Calculated properties

## CsCaBiF6 (Imma)
r²SCAN results
abs(CQ) for Ca: 3.53 MHz
highest-frequency Ca NQR line: 0.754 MHz
principal component of the electric field gradient at the bismuth site: 14.2 ×10²¹ V/m²
EFG asymmetry parameter η at the Bi site: 0.80
abs(CQ) for Bi: 145 MHz
highest-frequency Bi NQR line: 22.8 MHz

## Zr4RuCu3 (P4/mmm)
r²SCAN results
abs(CQ) for Ru: 29.3 MHz
highest-frequency Ru NQR line: 8.79 MHz

## GdTa6Cl18 (R-3)
r2SCAN+rVV10 results
abs(CQ) for Ta: 1250 MHz
highest-frequency Ta NQR line: 268 MHz

## MnAsO2At (P21/m)
r²SCAN results
abs(CQ) for As: 173 MHz
highest-frequency As NQR line: 94.4 MHz
principal component of the electric field gradient at the astatine site: 45.4 ×10²¹ V/m²
EFG asymmetry parameter η at the At site: 0.22

## Ba2Pd6InBi (C2/m)
r²SCAN results
abs(CQ) for In: 479 MHz
highest-frequency In NQR line: 79.8 MHz
principal component of the electric field gradient at the bismuth site: 12.3 ×10²¹ V/m²
EFG asymmetry parameter η at the Bi site: 0.37
abs(CQ) for Bi: 126 MHz
highest-frequency Bi NQR line: 20.7 MHz

## CsMn(CO3)2 (P-1)
r2SCAN+U results
abs(CQ) for Mn: 27.1 MHz
highest-frequency Mn NQR line: 8.06 MHz
principal component of the electric field gradient at the carbon site: 2.86 ×10²¹ V/m²
EFG asymmetry parameter η at the C site: 0.34

## Zn2GaAl2 (C2/m)
r²SCAN results
abs(CQ) for Ga: 25.3 MHz
highest-frequency Ga NQR line: 14.4 MHz
principal component of the electric field gradient at the aluminum site: -1.09 ×10²¹ V/m²
EFG asymmetry parameter η at the Al site: 0.06
abs(CQ) for Al: 3.88 MHz
highest-frequency Al NQR line: 1.16 MHz

## Sc2Ni2Si (C2/c)
r²SCAN results
abs(CQ) for Ni: 16.8 MHz
highest-frequency Ni NQR line: 8.41 MHz
principal component of the electric field gradient at the silicon site: -1.66 ×10²¹ V/m²
EFG asymmetry parameter η at the Si site: 0.22

## SrMgZrPt2 (I-4m2)
r²SCAN results
abs(CQ) for Mg: 4.64 MHz
highest-frequency Mg NQR line: 1.39 MHz
principal component of the electric field gradient at the zirconium site: 4.74 ×10²¹ V/m²
EFG asymmetry parameter η at the Zr site: 0.00
abs(CQ) for Zr: 20.2 MHz
highest-frequency Zr NQR line: 6.06 MHz

## Ca2MoF8 (C2/m)
r2SCAN+U results
abs(CQ) for Mo: 6.66 MHz
highest-frequency Mo NQR line: 1.81 MHz

## MgRuGe (Pnma)
r²SCAN results
abs(CQ) for Ru: 86.0 MHz
highest-frequency Ru NQR line: 25.5 MHz
principal component of the electric field gradient at the germanium site: 8.45 ×10²¹ V/m²
EFG asymmetry parameter η at the Ge site: 0.16
abs(CQ) for Ge: 40.0 MHz
highest-frequency Ge NQR line: 6.66 MHz

## BaSrTaN3 (C2/c)
r²SCAN results
abs(CQ) for Sr: 55.3 MHz
highest-frequency Sr NQR line: 8.87 MHz
principal component of the electric field gradient at the tantalum site: -12.8 ×10²¹ V/m²
EFG asymmetry parameter η at the Ta site: 0.74
abs(CQ) for Ta: 981 MHz
highest-frequency Ta NQR line: 198 MHz

## RbNbS3 (Cmc21)
r2SCAN+rVV10 results
abs(CQ) for Nb: 66.4 MHz
highest-frequency Nb NQR line: 11.1 MHz

## GdNpRu2 (P4/mmm)
r²SCAN results
abs(CQ) for Ru: 5.98 MHz
highest-frequency Ru NQR line: 1.79 MHz

## LaNi2Zn9 (I41/amd)
r²SCAN results
abs(CQ) for Ni: 9.10 MHz
highest-frequency Ni NQR line: 4.55 MHz

## CaZrPt2Ga2 (P-3m1)
r²SCAN results
abs(CQ) for Zr: 10.1 MHz
highest-frequency Zr NQR line: 3.02 MHz
principal component of the electric field gradient at the gallium site: 15.1 ×10²¹ V/m²
EFG asymmetry parameter η at the Ga site: 0.00
abs(CQ) for Ga: 62.4 MHz
highest-frequency Ga NQR line: 31.2 MHz

## LaMg2SnGe (I4mm)
r²SCAN results
abs(CQ) for Ge: 46.9 MHz
highest-frequency Ge NQR line: 7.82 MHz

## K2AuTaS4 (Fddd)
r2SCAN+rVV10 results
abs(CQ) for Ta: 371 MHz
highest-frequency Ta NQR line: 76.2 MHz
principal component of the electric field gradient at the sulfur site: 8.18 ×10²¹ V/m²
EFG asymmetry parameter η at the S site: 0.24
abs(CQ) for S: 13.7 MHz
highest-frequency S NQR line: 6.93 MHz

## Ba2Pd2SbAs (P-6m2)
r2SCAN+rVV10 results
abs(CQ) for Sb: 196 MHz
highest-frequency Sb NQR line: 58.8 MHz
principal component of the electric field gradient at the arsenic site: -15.9 ×10²¹ V/m²
EFG asymmetry parameter η at the As site: 0.00
abs(CQ) for As: 120 MHz
highest-frequency As NQR line: 59.8 MHz

## BaCaZn2 (Amm2)
r²SCAN results
abs(CQ) for Ca: 1.59 MHz
highest-frequency Ca NQR line: 0.323 MHz

## ZrNiPd2 (P4/mmm)
r²SCAN results
abs(CQ) for Ni: 15.3 MHz
highest-frequency Ni NQR line: 7.65 MHz
principal component of the electric field gradient at the palladium site: -8.64 ×10²¹ V/m²
EFG asymmetry parameter η at the Pd site: 0.27
abs(CQ) for Pd: 138 MHz
highest-frequency Pd NQR line: 40.8 MHz

## CuGaTeSe (I212121)
r2SCAN+rVV10 results
abs(CQ) for Ga: 4.98 MHz
highest-frequency Ga NQR line: 2.71 MHz
principal component of the electric field gradient at the tellurium site: -27.1 ×10²¹ V/m²
EFG asymmetry parameter η at the Te site: 0.86
principal component of the electric field gradient at the selenium site: -17.5 ×10²¹ V/m²
EFG asymmetry parameter η at the Se site: 0.61

## Hf2MoGa (P4/mmm)
r²SCAN results
abs(CQ) for Mo: 2.72 MHz
highest-frequency Mo NQR line: 0.817 MHz
principal component of the electric field gradient at the gallium site: 0.44 ×10²¹ V/m²
EFG asymmetry parameter η at the Ga site: 0.00
abs(CQ) for Ga: 1.81 MHz
highest-frequency Ga NQR line: 0.904 MHz

## LaYAlGe (Amm2)
r²SCAN results
abs(CQ) for Ge: 13.7 MHz
highest-frequency Ge NQR line: 2.17 MHz